[r²SCAN] palladium(III) oxide (space group Cmmm, no. 65): L* = 72, color coordinate a* = 1, CIE 1976 b* coordinate = 4, CIELAB chroma C* = 4